[DFT (PBEsol)] AuAgY2Ca2Te6 (No. 38), ε_biax = +1% in the (001) plane: strain-induced change in total energy = 1.282 meV per atom, mean in-plane normal stress in the tension-positive convention = 0.721 GPa
[HSEsol] MnCo (No. 221) (remark: doubtful; without LO-TO splitting): highest phonon wavenumber at q = 0 (without LO–TO splitting) = 274 cm^-1
[hybrid DFT (HSE06)] C54 TiGe2 (No. 70), (100) biaxial strain, ε_∥ = +2%, ε_⊥ = 0 (remark: without LO-TO splitting): highest phonon wavenumber at q = 0 (without LO–TO splitting) = 285 cm^-1
[DFT (r2SCAN)] GaAl4Sb5 (I-4) (remark: doubtful): effective mass of electrons = 0.29 m_e